[B3LYP-D4/C-PCM] the second transition state in the aqueous cleavage of the Si-N bond of Si(OPO(OH)2)(OH)2-NHSiH3 (a cluster model of nitride in phosphoric acid) by H2PO4⁻, 3 further explicit waters, etchant at 1 mol/L, associative path; at this point: Si-N breaks: length of the Si–N bond to the leaving group = 2.638 angstrom, magnitude of the imaginary wavenumber = 108 cm⁻¹
[B3LYP-D4/C-PCM] second intermediate in the aqueous cleavage of the Si-N bond of SiH(OH)2-NHSiH3 (a cluster model of silicon nitride) by F⁻ with NH4⁺, 3 further explicit waters, etchant at 1 mol/L, its parts already together, associative path; at this point: adduct: length of the Si–N bond to the leaving group = 2.057 angstrom, internuclear separation R(Si–F) of the new bond = 1.700 angstrom, angle between the newly formed bond and the leaving-group bond = 177 °
[B3LYP-D4/C-PCM] intermediate of the aqueous HF reaction breaking the Si-N linkage in the SiN_x cluster model Si(OH)₃-NHSiH₃, 1 further explicit water, etchant at 1 mol/L, associative path; at this point: adduct: length of the Si–N bond to the leaving group = 1.980 angstrom, internuclear separation R(Si–F) of the new bond = 1.704 angstrom, angle between the newly formed bond and the leaving-group bond = 179 °
[ωB97X-D3(BJ)] product complex of the gas-phase silylation Ni(Me-amd)2 + Si2H6 → Ni(Me-amd)(SiH3) + SiH3N(C(CH3)(NCH3))(CH3), singlet; Me-amd: N,N'-dimethylacetamidinate: Si-N bond distance (bond that forms during the reaction) = 1.77 angstrom, Mayer bond order for the silicon–nitrogen bond established in the course of the reaction = 0.95
[ωB97X-D3(BJ)] homogeneous gas-phase protolytic reaction between SiBr₄ and (CH₃)₂NNH₂ producing SiBr₃NHN(CH₃)₂ and HBr: r(Si–N) for the bond formed in the first product = 1.68 angstrom, MBO(Si–N) for the new bond in the first product = 1.33, Hirshfeld partial charge on the Si atom of the first product = 0.32 e, H-Br distance (new bond, second product) = 1.42 angstrom, H–Br Mayer bond order in the second product (new bond) = 0.99
[B3LYP-D4/C-PCM] second intermediate in the aqueous cleavage of the Si-N bond of Si(NH2)(OH)2-NHSiH3 (a cluster model of silicon nitride) by OH⁻ with N(CH3)4⁺, 3 further explicit waters, etchant at 1 mol/L, its parts already together, associative path; at this point: adduct: length of the Si–N bond to the leaving group = 1.748 angstrom
[B3LYP-D4/C-PCM] the third transition state in the aqueous cleavage of the Si-N bond of Si(NHSiH3)2(NH2)-NHSiH3 (a cluster model of silicon nitride) by acid hydrolysis with H3O⁺, 3 further explicit waters, etchant at 1 mol/L, associative path; at this point: 2 H transfers: length of the Si–N bond to the leaving group = 1.740 angstrom, magnitude of the imaginary wavenumber = 500 cm⁻¹
[B3LYP-D4/C-PCM] second intermediate of the Si(NH₂)₂(OH)–NHSiH₃ cluster (modelling silicon nitride) during aqueous cleavage of its Si–N bond by F⁻, 2 further explicit waters, etchant at 1 mol/L, associative path; at this point: adduct: length of the Si–N bond to the leaving group = 2.131 angstrom, internuclear separation R(Si–F) of the new bond = 1.709 angstrom, angle between the newly formed bond and the leaving-group bond = 180 °
[B3LYP-D4/C-PCM] third intermediate in the aqueous cleavage of the Si-N bond of SiF₃-NHCH₃ (a cluster model of SiCN) by F⁻, 3 further explicit waters, etchant at 1 mol/L, associative path; at this point: adduct: length of the Si–N bond to the leaving group = 1.983 angstrom, internuclear separation R(Si–O) of the new bond = 1.749 angstrom, angle between the newly formed bond and the leaving-group bond = 89 °
[B3LYP-D4/C-PCM] the first transition state in the aqueous cleavage of the Si-N bond of Si(OH)F2-NHSiH3 (a cluster model of silicon nitride) by H2PO4⁻, 3 further explicit waters, etchant at 1 mol/L, associative path; at this point: Si-O forms: length of the Si–N bond to the leaving group = 1.702 angstrom, magnitude of the imaginary wavenumber = 139 cm⁻¹, forming Si–O bond distance = 2.296 angstrom, angle between the forming bond and the leaving-group bond = 80 °
[B3LYP-D4/C-PCM] the first transition state in the aqueous cleavage of the Si-N bond of Si(NH2)(OH)2-NH2 (a cluster model of silicon nitride) by two HF, 3 further explicit waters, etchant at 1 mol/L, its parts already together, associative path; at this point: Si-F forms: length of the Si–N bond to the leaving group = 1.849 angstrom, magnitude of the imaginary wavenumber = 98 cm⁻¹, forming Si–F bond distance = 2.453 angstrom, angle between the forming bond and the leaving-group bond = 172 °
[B3LYP-D4/C-PCM] second Si–N cleavage intermediate of SiF₃-NHSiH₃ (SiN_x cluster model) in aqueous medium with H₃PO₄ as the attacking reagent, 6 further explicit waters, etchant at 1 mol/L, associative path; at this point: adduct: length of the Si–N bond to the leaving group = 1.935 angstrom, internuclear separation R(Si–O) of the new bond = 1.643 angstrom, angle between the newly formed bond and the leaving-group bond = 94 °
[B3LYP-D4/C-PCM] first transition state in the aqueous cleavage of the Si-N bond of Si(OSiH3)2(NH2)-NHSiH3 (a cluster model of silicon oxynitride) by water (helped by NH3), 3 further explicit waters, etchant at 1 mol/L, associative path; at this point: Si-O forms and H transfer: length of the Si–N bond to the leaving group = 1.734 angstrom, magnitude of the imaginary wavenumber = 732 cm⁻¹, forming Si–O bond distance = 1.915 angstrom, angle between the forming bond and the leaving-group bond = 87 °
[ωB97X-D3(BJ)] homogeneous gas-phase protolytic reaction between SiBr₄ and HN(CH₃)₂ producing SiBr₃N(CH₃)₂ and HBr: r(Si–N) for the bond formed in the first product = 1.69 angstrom, MBO(Si–N) for the new bond in the first product = 1.29, Hirshfeld partial charge on the Si atom of the first product = 0.32 e, H-Br distance (new bond, second product) = 1.42 angstrom, H–Br Mayer bond order in the second product (new bond) = 0.99
[B3LYP-D4/C-PCM] first intermediate in the aqueous cleavage of the Si-N bond of Si(NHSiH3)2(NH2)-NH2 (a cluster model of silicon nitride) by OH⁻ with N(CH3)4⁺, 3 further explicit waters, etchant at 1 mol/L, its parts already together, associative path; at this point: adduct: length of the Si–N bond to the leaving group = 1.860 angstrom, internuclear separation R(Si–O) of the new bond = 1.852 angstrom, angle between the newly formed bond and the leaving-group bond = 177 °
[B3LYP-D4/C-PCM] first Si-N cleavage intermediate (silicon nitride cluster model SiF₃-NHSiH₃, etching species HF₂⁻, aqueous), 2 further explicit waters, etchant at 1 mol/L, associative path; at this point: adduct: length of the Si–N bond to the leaving group = 1.729 angstrom
[B3LYP-D4/C-PCM] first intermediate in the aqueous cleavage of the Si-N bond of Si(NH2)(OH)2-NH2 (a cluster model of silicon nitride) by F⁻ with NH4⁺, 3 further explicit waters, etchant at 1 mol/L, its parts already together, associative path; at this point: adduct: length of the Si–N bond to the leaving group = 1.755 angstrom, internuclear separation R(Si–F) of the new bond = 1.796 angstrom, angle between the newly formed bond and the leaving-group bond = 88 °
[B3LYP-D4/C-PCM] the second intermediate in the aqueous cleavage of the Si-N bond of SiF3-N(SiH3)2 (a cluster model of silicon nitride) by water, 1 further explicit water, in pure water, associative path; at this point: adduct: length of the Si–N bond to the leaving group = 2.025 angstrom, internuclear separation R(Si–O) of the new bond = 1.629 angstrom, angle between the newly formed bond and the leaving-group bond = 86 °
[ωB97X-D3(BJ)] gas-phase protolysis SiH3N(CH3)2 + (CH3)3CNH2 → SiH2(N(CH3)2)(NHC(CH3)3) + H2: r(Si–N) for the bond formed in the first product = 1.71 angstrom, MBO(Si–N) for the new bond in the first product = 1.17, Hirshfeld partial charge on the Si atom of the first product = 0.37 e, distance between the two newly bonded H atoms in the second product = 0.76 angstrom, bond order (Mayer) of the H-H bond created in the second product = 1.00
[B3LYP-D4/C-PCM] the second transition state in the aqueous cleavage of the Si-N bond of Si(OSiH3)3-NHSiH3 (a cluster model of silicon oxynitride) by H2F3⁻, 3 further explicit waters, etchant at 1 mol/L, associative path; at this point: H transfer: length of the Si–N bond to the leaving group = 1.803 angstrom, magnitude of the imaginary wavenumber = 946 cm⁻¹
[B3LYP-D4/C-PCM] first transition state in the aqueous cleavage of the Si-N bond of Si(OPO(OH)2)(OH)2-NHSiH3 (a cluster model of nitride in phosphoric acid) by HF2⁻ with NH4⁺, 3 further explicit waters, etchant at 1 mol/L, its parts already together, associative path; at this point: Si-F forms and H transfer: length of the Si–N bond to the leaving group = 1.855 angstrom, magnitude of the imaginary wavenumber = 160 cm⁻¹, forming Si–F bond distance = 2.392 angstrom, angle between the forming bond and the leaving-group bond = 173 °
[B3LYP-D4/C-PCM] second transition state in the aqueous cleavage of the Si-N bond of Si(SiH3)2(NH2)-NHSiH3 (a cluster model of silicon-rich nitride) by OH⁻, 3 further explicit waters, etchant at 1 mol/L, associative path; at this point: H transfer: length of the Si–N bond to the leaving group = 1.761 angstrom, magnitude of the imaginary wavenumber = 1020 cm⁻¹
[B3LYP-D4/C-PCM] the first intermediate in the aqueous cleavage of the Si-N bond of Si(CH2SiH3)(OH)2-NHSiH3 (a cluster model of SiCN) by water (helped by NH3), 3 further explicit waters, etchant at 1 mol/L, associative path; at this point: adduct: length of the Si–N bond to the leaving group = 1.768 angstrom
[B3LYP-D4/C-PCM] the second transition state in the aqueous cleavage of the Si-N bond of Si(OH)3-NHSi(OH)3 (a cluster model of silicon nitride) by F⁻ with NH4⁺, 3 further explicit waters, etchant at 1 mol/L, its parts already together, associative path; at this point: H transfer: length of the Si–N bond to the leaving group = 1.890 angstrom, magnitude of the imaginary wavenumber = 1110 cm⁻¹
[B3LYP-D4/C-PCM] second transition state in the aqueous cleavage of the Si-N bond of Si(OH)2F-NHSiH3 (a cluster model of silicon nitride) by HO2⁻ (keeping its O-O bond), 3 further explicit waters, etchant at 1 mol/L, associative path; at this point: H transfer: length of the Si–N bond to the leaving group = 1.881 angstrom, magnitude of the imaginary wavenumber = 964 cm⁻¹